Within r2SCAN+rVV10, the reaction Ta-O + NH3 → Ta-NH2 + H-O of one molecule with one Ta-O bond in amorphous Ta2O5 (at one 2.04 Å bond picked for a low transition state, with the attacked Ta bonded to 6 O, and the leaving O to 2 Ta at an angle of 110° to the bond) (remark: not checked against measurements; a learned potential made the glass; other bonds change too; the search is unsure in glasses with a metal) is found to have a relative energy ΔE of the reactant complex (free gas + empty glass = 0) of -0.53 eV.

Within r2SCAN+rVV10, C-doped antipolar orthorhombic Pbca Hf$_{0.5}$Zr$_{0.5}$O$_2$ with 12.5% of the cation sites occupied by C (zero stress, one Hf$_{14}$Zr$_{14}$C$_4$O$_{64}$ special quasirandom structure (SQS)) is found to have a crystal volume per cation-sublattice site of 33.54 Å^3.

Within HSE06 on r2SCAN geometries, an In atom (neighbours O at 2.07, 2.08, 2.10, 2.15 and 2.19 Å; nearest metal Ga at 2.86 Å; 2.41 Å from the defect) at an O vacancy (charge +1; the missing O was bonded to 1 In and 3 Zn; nearest metals Zn at 1.7 Å, Zn at 1.7 Å, Zn at 1.9 Å, In at 2.4 Å and Ga at 3.6 Å) in In-Ga-Zn oxide (amorphous, 1:1:4 metal atomic ratio) (remark: not checked against measurements; a learned potential made the glass; this method's Ga and In couplings were 30 to 70% too small in two measured radicals; the isotropic part lacks core polarization; this form is never the stable one in HSE06) is found to have an isotropic ¹¹⁵In HFCC of -43.8 MHz, a smallest-magnitude principal value of the ¹¹⁵In hyperfine tensor of -37.8 MHz, a ¹¹⁵In hyperfine interaction along the principal axis of second-strongest coupling of -46.7 MHz and a principal hyperfine parameter A$_{ii}$ of ¹¹⁵In (largest in magnitude) of -47.0 MHz.

Within rev-vdW-DF2, the reaction Mo((CH3)3CN)2(N(CH3)2)2* → Mo((CH3)3CN)(N(CH3)2)2* + (CH3)3CN* on Si-terminated hexagonal MoSi2(10-11) (remark: this method missed its lab check; the saddle has no imaginary mode on a rigid slab) is found to have an activation energy from the adsorbed reactant of 0.64 eV and a transition-state energy relative to the gas-phase reactant of -1.70 eV.

Within r2SCAN+rVV10, La on Zn's site in ZnTe (F-43m) is found to have a Bader charge of the La atom in charge state +1 of 1.67 e.

The reaction O-H* + Hf(OiPr)4 → O-Hf(OiPr)3* + iPrOH (Hf(OiPr)4 = tetraisopropoxohafnium) at a full inhibitor layer of acetic acid (bound by AcOH + OH* → C2H3O2* + H2O; 3.4 per nm²) on amorphous SiO$_2$ with 4.1 OH/nm² (in-plane cell area 1.45 nm², pressure of the gas 10 Pa) was studied in transition-state theory on ωB97M-V//r2SCAN+rVV10 (remark: not checked against measurements; from a constrained structure, not a true saddle; one patch of a glass that a learned potential made; the separated products may be too high; the slab has a lower form; the true top may be higher; with estimated vibrations), where its log10 of the net rate per site in s⁻¹ at 150 °C, ignoring competing reactions equals 2.8, its log10 of the net rate per site in s⁻¹ at 250 °C, ignoring competing reactions equals 3.1 and its log10 of the net rate per site in s⁻¹ at 350 °C, ignoring competing reactions equals 1.8.

An O atom (neighbours Ga at 1.82 Å (which has 4 O), Ga at 1.88 Å (4 O), Ga at 1.98 Å (5 O); 2.35 Å from the defect) at interstitial H (charge 0; as unbonded H; nearest metals Ga at 2.4 Å, Ga at 2.7 Å, Ga at 2.8 Å, Ga at 2.9 Å and Ga at 3.0 Å) in amorphous Ga2O3 was studied in r²SCAN (remark: a learned potential made the glass; this form is never the stable one in HSE06), where its site-projected s spin magnetisation (PAW sphere) equals 0.005 electrons and its atomic p spin population (PAW sphere) equals 0.046 electrons.

Within optB88-vdW//rev-vdW-DF2, the reaction Al(CH3)3* + TiI4* → Al(CH3)3I* + TiI3* on Al-terminated Al3Ti(110) (remark: this method puts whole depositions too far uphill) is found to have a ΔE$_{rxn}$ (species adsorbed separately) of 0.14 eV.

The band of the umbrella of CH3 bonded to N (mixed with the antisymmetric deformation of CH3 bonded to N; the lower in wavenumber of 2 such; one mode per cell) at the reacting site after the step SiMe3(NMe2) → SiMe3* + NMe2* on bare AlN(10-10) (cell area 0.9 nm²) was studied in GGA-PBEsol (remark: not checked against measurements; the product may have lower forms), where its IR band intensity per simulation cell (electric field along the surface normal) equals 0.5 km/mol.

A V$_{\mathrm{Ge}}$ center in diamond-cubic Ge (Fd-3m) (at the measured lattice, charge -1, spin 1/2, about Cs symmetry, nucleus: Ge with 3 Ge at 2.51 to 2.53 Å, 3.35 Å from the atom with the most spin) was studied in HSE (remark: probably depends on the cell's size; sensitive to the k-mesh), where its ∫(ρ↑ − ρ↓) dV over the atom's Voronoi cell equals 0.015 electrons, its l = 0 projected spin population in the atom's PAW sphere equals 0.006 electrons, its PAW-sphere p spin population of the atom equals -0.001 electrons and its d-orbital spin population in the atom's PAW sphere equals 0.002 electrons.

An In atom (neighbours O at 2.14, 2.16, 2.16, 2.18 and 2.24 Å; nearest metal Ga at 3.12 Å; 2.05 Å from the defect) at an O vacancy (charge +2; the missing O was bonded to 2 In and 1 Ga; nearest metals In at 2.0 Å, In at 2.4 Å, Ga at 2.6 Å, Ga at 3.0 Å and Ga at 3.4 Å) in In-Ga-Zn oxide (amorphous, 3:2:1 metal atomic ratio) was studied in HSE06 on r2SCAN geometries (remark: such values missed their lab check, which had only other elements; a learned potential made the glass), where its C_Q (e²qQ/h) of ¹¹⁵In equals 202 MHz and its asymmetry parameter η of the electric field gradient tensor equals 0.47.

gaseous AlHCl⁻ (anion of: chlorohydridoaluminium) was studied in ωB97M-V//ωB97X-D3(BJ), where its ground-state multiplicity equals 1.

The Al$_{\mathrm{Si}}$–Pt$_{\mathrm{Si}}$ center in diamond cubic Si (charge 0, spin 1/2, about C1 symmetry, nucleus: Al with 3 Si at 2.43 to 2.45 Å and 1 Pt at 2.44 Å, part of the defect, 3.86 Å from the atom with the most spin) was studied in DD-PBE0 on HSE06 geometries, where its ²⁷Al quadrupolar coupling constant equals 8.91 MHz and its ∫(ρ↑ − ρ↓) dV over the atom's Voronoi cell equals 0.021 electrons.

The reaction [C5H7O2]* + Ta(NMe2)5 → NMe2* + [C5H7O2]Ta(NMe2)4* (Ta(NMe2)5 = pentakis(dimethylamido)tantalum) at a full inhibitor layer of acetylacetone (enol) (bound by Hacac → C5H7O2* + ½ H2; 2.7 per nm²) on bare (110) face of tungsten (in-plane cell area 1.48 nm², pressure of the gas 10 Pa) was studied in transition-state theory on rev-vdW-DF2//r2SCAN+rVV10 (remark: not checked against measurements; from a constrained structure, not a true saddle; the final products' energy is unknown; with estimated vibrations), where its log10 of the net rate per site in s⁻¹ at 150 °C, ignoring competing reactions equals -64.3, its log10 of the net rate per site in s⁻¹ at 250 °C, ignoring competing reactions equals -53.2 and its log10 of the net rate per site in s⁻¹ at 350 °C, ignoring competing reactions equals -45.7.

Within rev-vdW-DF2, formation of cyclo[CH$_2$CH$_2$CH$_2$CHCH]* and H* from cyclo[CH$_2$CH$_2$CH$_2$CH$_2$CH]* on the Ir(111) facet (remark: not checked against measurements) is found to have a ΔE$_{rxn}$ (species adsorbed separately) of -0.43 eV.

Mo-site Sn in free-standing 2H-MoS$_2$ single layer was studied in rev-vdW-DF2 (remark: a lower bound, as the guest's own compounds aren't counted; not checked against measurements), where its Mo-rich formation energy for charge state q = 0, with tin supplied from α-Sn equals 5.36 eV and its S-rich formation energy for charge state q = 0, with tin supplied from α-Sn equals 2.69 eV.

Within HSE, As on Ga's site near the interface of Al2O3 on As-terminated In0.5Ga0.5As(001) (2.2 Å into the In0.5Ga0.5As from interface 2, the lower As-terminated (001) face of In0.5Ga0.5As against Al2O3, at a site bonded to 4 As) (remark: one site in one model; this method missed its lab check; includes rebonding) is found to have a vertical transition level relative to the valence band maximum of In$_{0.5}$Ga$_{0.5}$As, q = +1 → 0 of 0.58 eV, an E$_{relax}$ after vertical transition (+1 → 0) of 0.29 eV, a vertical transition level relative to the valence band maximum of In$_{0.5}$Ga$_{0.5}$As, q = 0 → +1 of -0.02 eV, an E$_{relax}$ after vertical transition (0 → +1) of 0.31 eV and a configuration-coordinate difference ΔQ between the +1 and 0 charge states of 5.4 amu^½ Å.

Within DD-r2SCAN, a Co$_{\mathrm{La}}$ center in hexagonal La$_2$O$_3$ (P-3m1) (most favourable atomic arrangement for each defect charge) (remark: the supercell may bias an open shell's anisotropy; not checked against measurements) is found to have a change in formation energy per unit tensile biaxial strain in the (001) plane for charge state -2 with the Fermi level at the valence band maximum of -104 meV/%, a rate of change of the formation energy with uniaxial-stress tensile strain along [100], q = -2, Fermi energy at the valence band edge, lowest value over orientations of -27 meV/% and a formation energy change per unit tensile strain under [100] uniaxial stress, highest value over orientations, q = -2, E$_F$ at the valence band maximum of -13 meV/%.

Within DLPNO-CCSD(T)/CBS//B3LYP-D4 plus ωB97M-V/SMD solvation, the aqueous reaction H2O2 + SnH3(SiH3) → H2O + SnH3(OSiH3) (undissociated molecules at 1 mol/L in pure water, no explicit solvent) (remark: checked against only a few measurements) is found to have a Gibbs free energy of reaction at 25 °C of -433.1 kJ mol⁻¹.

Within scalar-relativistic CCSD(T), a free pair of neutral scandium and zirconium atoms (pair energy minus the sum of the isolated-atom energies, lowest state found) (remark: not checked against measurements) is found to have an interatomic potential at 0.9 Å of 195.6 eV, an interatomic potential at 1 Å of 125.1 eV, an interatomic potential at 1.1 Å of 80.58 eV, an interatomic potential at 1.2 Å of 52.25 eV, an interatomic potential at 1.3 Å of 33.72 eV and an interatomic potential at 1.4 Å of 21.44 eV.

An O atom (in CH2O; bonded to C, and to 2 Hf of the surface) of reacted HCHO (turned into CH3O2 (with OH from the slab, on Hf)) on amorphous HfO$_2$ with 6.7 OH groups/nm² (coverage = 0.84/nm2) was studied in PBEsol ΔSCF on r2SCAN+rVV10 geometries (remark: its lab check passed, but had no case like this; one small patch, and a learned potential made the glass; other products may be lower), where its oxygen 1s ionisation energy referred to the adsorbate-free surface's vacuum level after calibration against a single measured line equals 535.82 eV and its E$_B$(O 1s) − E$_B$(substrate O 1s) equals 1.30 eV.

Within ωB97M-V//ωB97X-D3(BJ), gaseous CoCp(PH3)⁺ (cation of: (cyclopentadienyl)(phosphine)cobalt) is found to have a ground-state multiplicity of 4.

Within scalar-relativistic ωB97M-V, an isolated pair of neutral Y and Te atoms (lowest electronic state found, relative to the separate atoms) (remark: not checked against measurements) is found to have an interatomic potential at 2.4 Å of -3.160 eV.

the reaction TiCpCl3* + SiH3* → TiCpCl2* + SiH3Cl* on Si-terminated C54-TiSi2(111) was studied in rev-vdW-DF2 (remark: this method puts whole depositions too far uphill; a pose with a barely broken bond is lower), where its ΔE$_{rxn}$ (species adsorbed separately) equals 0.08 eV.

a single Cu adatom on the Cu_0.75Au_0.25 surface alloy on Cu(111) (alloyed in the top layer only) was studied in GGA-PBEsol (remark: not checked against measurements; the added element's arrangement is assumed), where its minimum activation energy for surface diffusion by hopping equals 0.271 eV.

A Ga atom (bonded to 4 O; 3.06 Å from the defect) at an O vacancy (charge +2; the missing O was bonded to 2 Ga and 2 Zn; nearest metals Ga at 2.5 Å, Zn at 2.6 Å, Zn at 3.0 Å, Ga at 3.1 Å and Zn at 3.1 Å) in amorphous Ga-Zn oxide (Ga:Zn = 1:1) was studied in HSE06 on r2SCAN geometries (remark: such values missed their lab check; a learned potential made the glass), where its ⁷¹Ga QCC (C_Q) equals -25.2 MHz.

Within r2SCAN+rVV10 on rescaled rev-vdW-DF2 geometries, Ir substituting for one Ni atom at a depth of 0.5 Å in Ni/Si-terminated NiSi(111) (axes chosen so that b < a < c) (remark: the same calculation in rev-vdW-DF2 missed its lab check on pure metals) is found to have an E$_{sub}$ (Ir from Ir(s), Ni to FM Ni(s)) of -0.30 eV and an E$_{segr}$ from a like site at 4.0 Å depth to this site (negative if exothermic) of 0.13 eV.

the gas-phase reaction NHCHCHNH → NHCHCHN + H was studied in a collision-limit estimate on ωB97M-V//PBE0-D3(BJ) with Lindemann falloff (remark: not checked against measurements), where its upper-limit log10 k (k in s⁻¹) at 300 °C with 100 Pa of N$_2$ as bath gas equals -17.6.

Within r2SCAN + a Boltzmann size-effect model, tetragonal SrCu$_2$Si$_2$ (I4/mmm) (J ⟂ [010] within the (100) surface plane, single crystal, Fuchs-Sondheimer-type diffuse surfaces with p = 0) (remark: not checked against measurements; its bulk resistivity comes from a calculation that missed its lab check) is found to have a 295 K resistivity of a 5 nm-thick film of 15.6 uOhm cm, a 295 K resistivity of a 10 nm-thick film of 11.9 uOhm cm and a 295 K resistivity of a 20 nm-thick film of 9.77 uOhm cm.

A Ga atom (neighbours O at 1.78, 1.85 and 1.89 Å; nearest metal Ga at 3.00 Å; 1.9 Å from the defect) with the most spin in its sphere at an O vacancy (charge +1; the missing O was bonded to 1 In, 1 Ga and 2 Zn; nearest metals Ga at 1.9 Å, Zn at 2.2 Å, Zn at 2.3 Å, In at 2.5 Å and Zn at 3.3 Å) in amorphous InGaZnO4 was studied in r²SCAN (remark: not checked against measurements; a learned potential made the glass; it may ionize in a larger cell; this method's Ga and In couplings were 30 to 70% too small in two measured radicals; the isotropic part lacks core polarization; this form is never the stable one in HSE06), where its isotropic component of the ⁶⁹Ga hyperfine coupling tensor equals 1559 MHz, its smallest-magnitude principal value of the ⁶⁹Ga hyperfine tensor equals 1500 MHz, its gallium-69 principal hyperfine parameter A of intermediate magnitude equals 1503 MHz and its gallium-69 principal hyperfine parameter A of largest magnitude equals 1675 MHz.

Within r2SCAN ΔSCF on r2SCAN+rVV10 geometries, an O atom (in C2H2F3O2; bonded to H and C) of reacted CF3COOH (turned into C2H2F3O2 (with H from the slab, on Ru)) on Ru(0001) with 1 ML of H in fcc sites (coverage = 0.99/nm2) (remark: its lab check passed, but had no case like this; other products may be lower) is found to have a BE(O 1s) relative to the Fermi edge with single-line experimental calibration of 533.08 eV.

Within GGA-PBEsol, polar orthorhombic (Pca21) HfO2 with Al on 6.25% of the cation sites, compensating vacancies on 1.56% of the O sites and uncompensated vacancies on 3.12% of the O sites (stress-free, one quasi-random Hf30Al2O61 cell) (remark: not checked against measurements) is found to have a B$_H$ of 211 GPa and a shear modulus (Voigt–Reuss–Hill average) of 98 GPa.